Computed values

We ran LDA on the Co3Ni2 (10-11) surface (space group R-3m) (6.3 Å film) and found that its electronic density of states near the Fermi level (within about 0.2 eV) is 1.386 states/eV per atom, its spin polarization ratio near the Fermi energy is -75.66 % and its largest single-site spin moment (m_max) is 1.826 Bohr magnetons.

When the Sc5SiTe4 (1 0 0) surface (space group I4/m) (13.6 Å film) is calculated with HSE, the electronic density of states near the Fermi level (within about 0.2 eV) is 0.501 states/eV per atom.